Calculated properties

Crystal; Space group; System; Theory; Result
ScPt4Au; F-43m, cubic; -; r²SCAN; bulk modulus K 203 GPa
Ge2SeTe; R3m; (11-20) surface, 8.2 Å film; HSE; calculated min. direct gap 1.391 eV